Calculated properties

ZnO (#186), wurtzite phase, under uniaxial compressive stress in the [10-10] direction by r²SCAN => volume change (at 12% compressive strain) -4.4 %, volume change (at 14% compressive strain) -5.4 %, volume change (at 16% compressive strain) -6.5 %, volume change (at 18% compressive strain) -7.7 %